According to r²SCAN, GaSrGeH (P3m1, no. 156) has a density ρ of 5.00 g/cm3, an energy above the convex hull of competing phases of -51 meV per atom and a cohesive energy (E_coh) of 3.30 eV/atom.
According to r2SCAN+U+rVV10, Ni4Nb2O9 (Pbcn) has a density ρ of 5.95 g/cm3 and an energy above the convex hull of competing phases of 16 meV per atom.
At the r2SCAN+D4 level, Bi2AsS2 (C2/m) shows a density ρ of 7.14 g/cm3 and an energy above the convex hull of competing phases of 15 meV per atom.
According to r²SCAN, LaPt5Ge3 (Cmcm) has a density ρ of 13.36 g/cm3, an energy above the convex hull of competing phases of 44 meV per atom, a cohesive energy (E_coh) of 5.61 eV/atom and a D(EF) of 0.34 per eV per atom.
At the r²SCAN level, NaAg3O2 (Ibam) shows a density ρ of 6.62 g/cm3, an energy above the convex hull of competing phases of -25 meV per atom and a cohesive energy (E_coh) of 3.13 eV/atom.
According to B3LYP, GaAu31S16 (R-3m, no. 166) (no spin) has a density ρ of 8.66 g/cm3.
At the r2SCAN+rVV10 level, SnHfS3 (Pnma, no. 62) shows a density ρ of 5.52 g/cm3, an energy above the convex hull of competing phases of -12 meV per atom and a cohesive energy (E_coh) of 5.18 eV/atom. Experimentally, it has a density of 5.578 g/cm³ (orthorhombic, calculated from X-ray cell).
According to r²SCAN, BaPr2PdO5 (P4/mbm) has a density ρ of 7.30 g/cm3 and an energy above the convex hull of competing phases of -36 meV per atom.
According to r²SCAN, BeCu2SiTe4 (I-42m, no. 121) has a density ρ of 5.58 g/cm3, an energy above the convex hull of competing phases of 34 meV per atom and a cohesive energy (E_coh) of 3.35 eV/atom.
According to r²SCAN, IrTiBa4O8 (Cmmm, no. 65) has a density ρ of 7.08 g/cm3, an energy above the convex hull of competing phases of -3 meV per atom and a cohesive energy (E_coh) of 5.77 eV/atom.
At the r²SCAN level, zircon-type ErPO4 shows a density ρ of 6.25 g/cm3 and an energy above the convex hull of competing phases of -177 meV per atom.
According to r2SCAN+rVV10, In3Rh4Hf (I4/mmm, no. 139) has a density ρ of 11.85 g/cm3, an energy above the convex hull of competing phases of -2 meV per atom, a cohesive energy (E_coh) of 5.46 eV/atom and a D(EF) of 0.37 per eV per atom.
According to r²SCAN, GaFe5 (Cmmm, no. 65) has a density ρ of 7.99 g/cm3, an energy above the convex hull of competing phases of 23 meV per atom, a cohesive energy (E_coh) of 4.43 eV/atom and a D(EF) of 0.52 per eV per atom.
According to r2SCAN+rVV10, Ti3Te4 (C2/m) has a density ρ of 6.30 g/cm3, an energy above the convex hull of competing phases of -22 meV per atom, a cohesive energy (E_coh) of 4.41 eV/atom and a D(EF) of 0.55 per eV per atom.
According to r2SCAN+rVV10, HgAg6SiSe6 (Pmn21, no. 31) has a density ρ of 7.02 g/cm3, an energy above the convex hull of competing phases of 16 meV per atom and a cohesive energy (E_coh) of 3.15 eV/atom. Experiment gives HgAg6SiSe6 (orthorhombic γ-phase) a density of 6.929 g/cm³ (calculated from X-ray cell).
At the r²SCAN level, Pt2OsSc8 (C2/m, no. 12) shows a density ρ of 6.92 g/cm3, an energy above the convex hull of competing phases of -5 meV per atom, a cohesive energy (E_coh) of 5.39 eV/atom and a D(EF) of 1.10 per eV per atom.